Crystal & Symmetry & System & Theory & Remark & Result \\
\hline
cubic Ir & Fm-3m & substrate-free layer, 1.78 nm thick, parallel to the (111) plane, conduction along [10-1] at 300 K, 8 atomic planes thick & r2SCAN meta-GGA & not checked against measurements & ballistic conductance divided by width (G_b/W) 39.9 G₀/nm; ballistic conductance per unit cross-sectional area 1.74 ×10¹⁵ S/m²; ballistic conductance per area normalized to the bulk value 0.866; relative conductivity σ/σ_bulk (constant-τ approximation, same τ for both) 0.726 \\
InGaZnO4 in the amorphous state & - & O vacancy holding one H (charge 0; as H on metal; the missing O was bonded to 3 In and 1 Ga; nearest metals Ga at 1.7 Å, In at 2.0 Å, In at 2.3 Å, In at 2.5 Å and Ga at 3.4 Å) & LAK on r2SCAN geometries & not checked against measurements; a learned potential made the glass; this form is never the stable one in HSE06 & rms EPR linewidth ΔB_rms (whole pattern, In, Ga and H hyperfine structure) 41.0 mT; root-mean-square width of the entire electron spin resonance spectrum arising from indium, gallium and hydrogen hyperfine interactions (neglecting the nucleus that broadens it most) 31.7 mT; spin participation ratio (as a fraction of a cell of about 170 atoms) 0.052 \\
slab model of the orthorhombic Pca21 Hf0.5Zr0.5O2 (001) surface (free-standing, 6 cation layers) & - & polar axis ∥ c, alternating Hf/Zr planes, 1 H2O added per face per 26 Å², +/− faces from as-cut P & PBEsol on r2SCAN+rVV10 geometries & the same calculation in r2SCAN+rVV10 missed its lab check; the film left that phase as it relaxed, and what it became depends on the search; rough, as the bare film leaves this phase & [E(slab + n H2O) − E(bare slab) − n E(H2O)]/n -1.757 eV \\
aqueous cleavage of the Si-N bond of Si(OH)3-NHSiH3 (a cluster model of silicon nitride) by NH2OH (by its O) & - & explicit solvation by 3 further H2O, 1 mol dm⁻³ etchant, by an associative mechanism & LC-ωPBE-D3(BJ)/SMD//B3LYP-D4 & this method missed its lab check; ωB97M-V's Si-N barriers are far below those from measured etch rates & Gibbs energy of activation at 25 °C taken as the largest increase from the reactants or any preceding minimum 79.0 kJ/mol; log10 of the per-bond transition state theory rate in s⁻¹ at 25 °C in 1 M etchant -1.0 \\
oxygen interstitial in the subsurface region of IrSi(011) (Si-terminated) & - & axes b < a < c, 1.3 O atoms/nm², most stable site 2.15 to 4.3 Å deep & r2SCAN+rVV10 on rescaled rev-vdW-DF2 geometries & the same calculation in rev-vdW-DF2 missed its lab check on pure metals; a whole plane shifted sideways, so it may depend on the slab's size & O absorption energy relative to H2O(g) − H2(g) (negative if exothermic) 2.31 eV; energy referenced to oxygen adsorbed on the surface 2.29 eV \\
single Mo adatom on Mo(110) with a 3:1 Mo:Ge mixed surface layer & - & - & r2SCAN+rVV10 & the added element's arrangement is assumed & shortest distance to an Mo atom at the most stable adsorption site 2.35 Å; vertical adatom height in the most favourable adsorption site, referenced to the clean surface's outermost atom 1.57 Å; q_Bader at the most stable adsorption site -0.02 e; magnitude of the adatom's Hirshfeld magnetic moment (spin only) at the lowest-energy site 0.00 μB \\
bare wurtzite ZnO(10-10) & - & ordered monolayer of the phosphonic acid C18H39O3P (R-PO(OH)2 → RPO3H* + H*, R = octadecyl, H* on a surface anion), 2.39 molecules/nm², 2 per cell & rev-vdW-DF2 & protons moved, so the layer isn't quite the equation's product & number of gauche dihedrals in the tail chains 0 per cell; average number of bonds to the surface 2 per molecule; mean O_ads–Zn_surf bond length 1.95 Å \\
perovskite BaCeO3 & - & stress-free, space group Pnma, pseudocubic axes a ≤ b ≤ c & r2SCAN+rVV10 & this method missed its lab check & soft TO mode frequency for E ∥ a 93 cm-1; frequency of the soft mode polarized along b 106 cm-1; wavenumber of the soft transverse optical phonon polarised along c 106 cm-1; soft-mode dielectric strength normalised to the sum over all polar phonons (E ∥ a) 0.10; fraction of the b-axis ionic permittivity due to the soft mode 0.17; Δε_soft/ε_ion along c 0.17 \\
gaseous WFCl4⁻ & - & triplet, anion of: tetrachlorofluorotungsten & ωB97X-D3(BJ) & - & minimum stockholder (Hirshfeld) spin population at an individual Cl atom 0.07; maximum Hirshfeld spin population on a single Cl atom 0.12 \\
RhO(chd) adsorbed on Rh(111) & - & chd: 1,3-cyclohexadiene & optB88-vdW//rev-vdW-DF2 & the same calculation in rev-vdW-DF2 missed its lab check & formation energy taking Rh(s), CH4(g), H2O(g) and H2(g) as the reference states 5.80 eV \\
gas-phase reaction Al(CH3CH(CH2)CH3)2(iPr-amd) → Al(CH3CH(CH3)NC(CH3)NCHCH3)(CH3CH(CH2)CH3)2 + CH3 & - & iPr-amd: N,N'-diisopropylacetamidinate & a collision-limit estimate on PBE0-D3(BJ) with Lindemann falloff & not checked against measurements & log₁₀ k_ub (s⁻¹), upper bound at T = 300 °C and p(N2) = 100 Pa -8.2 \\
bare Cu(111) & - & Zr atom (bonded to 4 Br, and to 3 Cu of the surface) of intact adsorbed ZrBr4, coverage 1.14 per nm² & PBEsol ΔSCF on r2SCAN+rVV10 geometries & its lab check passed, but had no case like this; its calibration, in a metal, may not carry over; less sure for a transition metal in a compound & binding energy E_b of the zirconium 3d5/2 level with respect to the Fermi energy after calibration to one experimental line 180.27 eV \\
Si-O bond breaking by H2O, with assistance from NH3, in the water-solvated Si(OSiH3)(OH)2-OSiH3 cluster model of SiO2 & - & explicit solvation by 3 further H2O, 1 mol dm⁻³ etchant, by an associative mechanism & ωB97M-V/SMD//B3LYP-D4 & this method missed its lab check & Gibbs energy of activation at 25 °C taken as the largest increase from the reactants or any preceding minimum 67.5 kJ/mol; log10 of the per-bond transition state theory rate in s⁻¹ at 25 °C in 1 M etchant 1.0; log_10 of the per-bond second-order Eyring rate constant (M⁻¹ s⁻¹) at 25 °C in the dilute limit 1.0 \\
CuAu-ordered GaAlAs2 & P-4m2 & interstitial Ru, an ordered alloy & r2SCAN meta-GGA & - & net atomic charge of Ru from Bader analysis, defect charge state +2 -0.12 e; net atomic charge of Ru from Bader analysis, defect charge state +1 -0.23 e; net atomic charge of Ru from Bader analysis, defect charge state 0 -0.36 e; net atomic charge of Ru from Bader analysis, defect charge state -2 -1.08 e \\
aqueous conversion of [MoF2(OH)2(H2O)2] (distorted octahedral, triplet) to [MoOF2(H2O)3] (octahedral, singlet) & - & any H2O consumed or released counted as liquid water & PBE0-D3(BJ)/SMD//B3LYP-D4 with no outer waters & not checked against measurements & ΔG°(25 °C) 50.0 kJ/mol \\
gaseous WCl5(NCMe)⁻ & - & triplet, anion of: (acetonitrile)pentachlorotungsten & ωB97X-D3(BJ) & - & net Hirshfeld charge on the W atom 0.34 e; minimum Hirshfeld charge on a single Cl atom -0.33 e; highest Hirshfeld charge on any Cl atom -0.30 e; Hirshfeld charge on the acetonitrile ligand 0.17 e; Hirshfeld N_α − N_β for the W atom 1.49; minimum stockholder (Hirshfeld) spin population at an individual Cl atom 0.07 \\
wurtzite AlN(0001) film sandwiched between two Ni(110) electrodes under short-circuit boundary conditions & - & 8 cation planes thick, fcc Ni strained to fit the film, abrupt single-domain model, at the interface that the polarization points toward & r2SCAN+rVV10 & not checked against measurements & distance along the interface normal from the film's last cations to the 1st electrode layer 2.05 Å; rumpling of the electrode's first atomic plane 0.28 Å; net Bader charge on the half of the electrode adjacent to the interface -5.66 e/nm²; mean magnetic moment in the electrode's first plane 0.52 μB; average net charge on the film's outermost nitrogen atoms from Bader analysis -2.36 e; maximum height of the film's N atoms above its outermost cation plane -0.49 Å \\
wurtzite Al0.67Sc0.33N(0001) film sandwiched between two Pt(111) electrodes under short-circuit boundary conditions & - & 8 cation planes thick, ordered alloy with zigzag chains of the rarer cation, at -1% biaxial strain, fcc Pt strained to fit the film, abrupt single-domain model & r2SCAN+rVV10 & not checked against measurements & out-of-plane polarization ratio P_mid-film/P_bulk 101 % \\
reaction vtms* → Si(CH3)2(CHCH2)* + CH3* on Al-terminated θ-CuAl2(001) & - & vtms: vinyltrimethylsilane, SiC5H12 & harmonic transition-state theory on r2SCAN+rVV10//rev-vdW-DF2 & the same calculation in rev-vdW-DF2 missed its lab check on barriers & log10 of the forward rate coefficient in s⁻¹ at 200 °C -7.8; log10 of the forward rate coefficient in s⁻¹ at 300 °C -4.2; log10 of the forward rate coefficient in s⁻¹ at 400 °C -1.7; base-10 logarithm of the per-site reverse rate constant in s⁻¹ at 300 °C and unit coverages -2.0; log10 of the reaction probability per gas-surface collision at 300 °C -7.7 \\
amorphous oxide with a metal composition of In:Ga:Zn = 1:1:4 & - & Ga atom (bonded to 4 O; 2.48 Å from the defect) at interstitial H (charge -1; as a hydroxyl; nearest metals Zn at 2.4 Å, Zn at 2.5 Å, Ga at 2.5 Å, Ga at 2.8 Å and In at 3.2 Å) & r2SCAN meta-GGA & such values missed their lab check; a learned potential made the glass; it may ionize in a larger cell; metals trap two of the electrons, and in HSE06 such forms are almost never as stable as charge +1; includes a lasting rearrangement of the glass & ⁷¹Ga quadrupole coupling C_Q (eQV_zz/h) 18.8 MHz; electric field gradient asymmetry parameter 0.23 \\
the second transition state in the aqueous cleavage of the In-P bond of In(OH)2(H2O)-PH2 (a cluster model of InP) by acetic acid & - & 3 further explicit waters, etchant at 1 mol/L, a path on which the metal first binds the new group; at this point: 3 H transfers & B3LYP-D4/C-PCM & - & length of the In–P bond to the leaving group 2.523 Å; imaginary frequency (absolute value) 1156 cm-1 \\
Si0.5Ge0.5(100) with 3.3 O atoms per nm² adsorbed onto its 2×1 phase of doubly H-occupied dimers (one H on each atom) & - & 1.23 nm^2 surface supercell & r2SCAN+rVV10 & a rebuilt layer, which a real surface needn't reach; from a provisional projection; one random arrangement of the alloy & ICOHP_avg(O–Si) for introduced O bound to 2 Si (the highest of them more than 0.6 Å above that O) -8.27 eV; ICOBI_avg(O–Si) for introduced O bound to 2 Si (the highest of them more than 0.6 Å above that O) 0.75 \\
an O vacancy near the interface of amorphous HfO2 on amorphous InGaZn4O7 & - & 6.7 Å into the amorphous InGaZn4O7 from interface 1, at a site bonded to 2 Ga + 1 Zn & HISS & one site in one model; not converged with the cell's size; a lower structure may be missing; the same calculation in HSE06 missed its lab check & U_eff (q = +1) -2.38 eV \\
aqueous Si-Si bond oxidation reaction SiH(SiH3)2-SiH3 + Cl2 (cluster model of silicon) & - & +3 explicit H2O, 1 M etchant, 1-step oxidation & ωB97M-V/C-PCM//B3LYP-D4 & this method missed its lab check & Gibbs energy of activation at 25 °C taken as the largest increase from the reactants or any preceding minimum 104.4 kJ/mol; log10 of the per-bond transition state theory rate in s⁻¹ at 25 °C in 1 M etchant -5.5 \\
atomic I adlayer on Si-terminated Mo3Si(110) & - & cell cross-section 1.35 nm^2 & rev-vdW-DF2 & lies above a mixture of thinner and denser layers in rev-vdW-DF2 & Φ at 2.2 adsorbates per nm² 4.96 eV; average QTAIM (Bader) charge per adsorbate at 2.2 nm⁻² -0.35 e; Φ at 3.0 adsorbates per nm² 4.97 eV; average QTAIM (Bader) charge per adsorbate at 3.0 nm⁻² -0.35 e; Φ at 3.7 adsorbates per nm² 4.93 eV; average QTAIM (Bader) charge per adsorbate at 3.7 nm⁻² -0.34 e \\
amorphous Ga-Zn oxide (Ga:Zn = 1:5) & - & Ga atom (neighbours O at 1.84, 1.90, 1.93, 1.93 and 2.18 Å; nearest metal Ga at 2.86 Å; 3.8 Å from the defect) at an O vacancy (charge +1; the missing O was bonded to 1 Ga and 3 Zn; nearest metals Ga at 1.7 Å, Zn at 1.9 Å, Zn at 2.5 Å, Zn at 2.7 Å and Ga at 3.2 Å) & LAK on r2SCAN geometries & not checked against measurements; a learned potential made the glass; the isotropic part lacks core polarization; this form is never the stable one in HSE06 & A_iso(⁶⁹Ga) 23.2 MHz; smallest-magnitude ⁶⁹Ga A-tensor principal value 20.6 MHz; gallium-69 principal hyperfine parameter A of intermediate magnitude 20.8 MHz; ⁶⁹Ga hyperfine principal value (largest in magnitude) 28.3 MHz \\
reaction Zr(CH3)(Cp)* → Zr(Cp)* + CH3* on Si-terminated ZrSi2(021) (axes c < a < b) & - & - & r2SCAN+rVV10//rev-vdW-DF2 & the same calculation in rev-vdW-DF2 missed its lab check & activation energy from the adsorbed reactant 0.15 eV \\
Si & - & Ag(Si)-H(i) pair, charge -1, spin 1/2, about Cs symmetry, nucleus: Si with 4 Si at 2.35 to 2.36 Å, 3.8 Å from the atom with the most spin, mean of 2 alike, the higher in axial coupling's size of 2 such & PBEsol on HSE06 geometries & not fully relaxed; the isotropic part lacks core polarization & isotropic hyperfine constant a(²⁹Si) -10.8 MHz; ²⁹Si dipolar hyperfine coupling T (A∥ = a_iso + 2T) -2.16 MHz \\
reaction of HCl with TiF3–OTi(OH)3 (model compound for TiO2) that cleaves the Ti–O linkage in aqueous solution & - & 3 extra explicit H2O, [preassociated etchant] = 1 M, via initial coordination of the entering group to the metal & LC-ωPBE-D3(BJ)/SMD//B3LYP-D4 & this method missed its lab check; includes the metal's uptake of water; the metal may hold too few waters; forms with a further bridge, which can be much lower, were left out & relative Gibbs energy of the pre-reactive complex (25 °C, separated reactants as zero) -16.8 kJ/mol; activation free energy from the separated reactants to the first transition state (Ti–Cl bond formation) at 25 °C -6.2 kJ/mol; relative free energy ΔG of IM1 at 25 °C (bond still intact, new ligand other than water at the metal centre, separated reactants taken as zero) -25.6 kJ/mol; ΔG‡(TS2, H transfer) measured from the separated reactants at 25 °C -1.9 kJ/mol; Gibbs free energy of the second intermediate (bond intact, new non-water ligand on the metal) relative to the separated reactants at 25 °C -14.3 kJ/mol; Gibbs energy ΔG of the Ti–O bond-breaking transition state TS3 at 25 °C referenced to infinitely separated reactants 31.1 kJ/mol \\
the reaction Ni(PF3)3* → Ni(PF3)2* + PF3* on Al/Ni-terminated NiAl(110) & - & - & RPBE//rev-vdW-DF2 & an earlier saddle may be higher & activation energy from the adsorbed reactant 0.23 eV \\
the aqueous cleavage of the Si-O bond of SiF3-OSi(OH)3 (a cluster model of SiO2) by water & - & 3 further explicit waters, in pure water, associative path & ωB97M-V/SMD//B3LYP-D4 & this method missed its lab check; in ωB97M-V/SMD it lies below a neighboring minimum, so is no barrier from that side & ΔG‡(TS2, H transfer) measured from the separated reactants at 25 °C 6.3 kJ/mol \\
β-Si3N4(0001) with a mixed termination of 6.0 NH2 nm⁻² and 6.0 NH nm⁻² & - & etch step (*N)2(*NH)Si(CH3) + HF(g) → (*N)2SiF(CH3)···*NH2 (HF adding across the Si-N back bond (to *NH)), supercell cross-section 1.50 nm² & RPBE//r2SCAN+rVV10 & not checked against measurements & pre-reaction adsorption energy (negative = favorable) -0.44 eV; ΔE (separated reactants → product) 1.07 eV; net energy change from non-interacting reactants to product at the preferred site among those tested 1.03 eV \\